crystal & symmetry & system & method & remark & result \\
\hline
aqueous [CoBr(H2O)5]²⁺ & - & octahedral, singlet & ωB97M-V/SMD//B3LYP-D4 with no outer waters & a species may have a lower form & energy of the highest occupied molecular orbital -10.354 eV; lowest unoccupied MO energy (orbital may be spatially diffuse) -1.760 eV; gas-to-solution transfer energy (continuum solvent model) -977.2 kJ mol⁻¹; dipole moment in the center-of-mass frame 12.94 D \\
SiO$_{2}$ on a 4H-SiC(11-20) substrate & - & Si atom (bonded to 4 C at 1.86 to 1.97 Å; 3.0 Å from the defect's centre; 3.8 Å into the 4H-SiC from the interface) at a Si vacancy (charge +2; 2.2 Å into the 4H-SiC from the interface) in a stack & HSE06 ΔSCF & atoms' shifts narrowly missed their lab check; one small model of the interface; includes a wider rearrangement of the stack; atoms move off their sites; the frozen core made Si's shifts 12% too large in test molecules & ΔBE(Si 2p) vs. the interior average of defect-free 4H-SiC 1.02 eV \\
amorphous In-Ga-Zn oxide (In:Ga:Zn = 4:1:1) & - & O atom (bonded to 3 In and 1 Zn at 2.08 to 2.34 Å), defect-free, quenched sample 5 & DFT-r2SCAN & such values missed their lab check; a learned potential made the glass & ¹⁷O quadrupole coupling C_Q (eQV_zz/h) -2.79 MHz; asymmetry parameter η of the electric field gradient tensor 0.84 \\
cubic Al1 Ni1 & Pm-3m, cubic & vanadium diffusing by the vacancy mechanism, on Al's site, paired with a vacancy of Al & RPBE on r2SCAN geometries & not checked against measurements; in the lowest pair an atom of Ni has filled the Al vacancy and left its own site empty & solute–vacancy binding enthalpy at 0 K (positive when the pair is bound) 0.12 eV \\
diffusion of the pair of substitutional Si and a vacancy on Hf sites in bulk monoclinic HfO2 & - & charge -4 & DFT-HSE06 & the same calculation in r2SCAN missed its lab check; no finite-size charge correction & barrier to migration 4.31 eV \\
InGaZnO$_{4}$ quenched into the amorphous state at 3 K ps⁻¹ & - & O atom (bonded to 1 In and 3 Zn; 3.73 Å from the defect) at interstitial H (charge +1; as a hydroxyl; nearest metals Ga at 2.2 Å, Zn at 2.4 Å, Zn at 2.4 Å, Zn at 2.5 Å and In at 2.7 Å) & DFT-r2SCAN & such values missed their lab check; a learned potential made the glass & ¹⁷O quadrupole coupling C_Q (eQV_zz/h) 2.43 MHz; asymmetry parameter η of the electric field gradient tensor 0.55 \\
Ge_2O≡Ge• dangling bond with added SH, near the Al$_{2}$O$_{3}$/Ge(001) interface & - & 0.8 Å into the Ge from interface 1, the upper (001) face of Ge against Al2O3 & DFT-r2SCAN & one site in one model; shallow levels aren't counted; a lower structure may be missing & thermodynamically stable charge state across the entire band gap of Ge 0.00 e \\
alpha-Al2O3 & R-3c & Cr on Al's site, charge +2, spin 1/2, about C1 symmetry, nucleus: Al with 6 O at 1.84 to 1.95 Å, 3.3 Å from the atom with the most spin & DFT-HSE06 & - & ²⁷Al nuclear quadrupole coupling constant (NQCC) 3.04 MHz; η$_{Q}$ 0.79; integrated spin magnetization in the atom's Voronoi volume 0.004 electrons; spin-up minus spin-down s occupation in the atom's PAW sphere 0.001 electrons; l = 1 component of the spin population in the atom's PAW sphere 0.002 electrons; d contribution to the site's PAW-sphere spin magnetisation 0.001 electrons \\